Computed values

With HSE06 on r2SCAN geometries, we obtain for an O atom (bonded to 1 In and 2 Ga at 1.86 to 2.15 Å) in reduced-density amorphous InGaZnO₄ (ρ = 4.75 g cm⁻³) (defect-free, quenched sample 1) (remark: such values missed their lab check; a learned potential made the glass) a C_Q (e²qQ/h) of ¹⁷O of 4.67 MHz.